Calculated properties

rev-vdW-DF2 run on a-SiO₂ with 4.1 surface OH sites per nm², band of the antisymmetric deformation of CH3 bonded to N (mixed with the antisymmetric deformation of CH3 bonded to C; scissor of CH2 bonded to C and N; 5 modes per cell) at the reacting site before the step O-H* + (O)2Hf(NEtMe)2* → (O)3Hf(NEtMe)* + HNEtMe (earlier: Hf(NEtMe)4 binds at O-H and loses NEtMe as HNEtMe, then the grafted group loses NEtMe as HNEtMe to another O-H), 1.5 nm² per periodic cell (remark: not checked against measurements; one small patch, and a learned potential made the glass) finished: infrared intensity (per cell, field normal to the surface) = 8.7 km/mol